First-principles data

B3LYP-D4/C-PCM run on second transition state in the aqueous cleavage of the Si-Si bond of Si(OH)3-SiH3 (a cluster model of silicon) by NH2O⁻, 3 further explicit waters, etchant at 1 mol/L, associative path; at this point: Si-Si breaks finished: Si(central)–Si(leaving) bond length = 3.067 angstrom, unsigned wavenumber of the imaginary mode = 132 1/cm
B3LYP-D4/C-PCM run on third transition state in the aqueous cleavage of the Si-Si bond of SiH(OH)-SiH2 in the ring SiH(OH)(SiH2)4 (a cluster model of amorphous silicon) by HF, 3 further explicit waters, etchant at 1 mol/L, associative path; at this point: H transfer finished: Si(central)–Si(leaving) bond length = 4.428 angstrom, unsigned wavenumber of the imaginary mode = 812 1/cm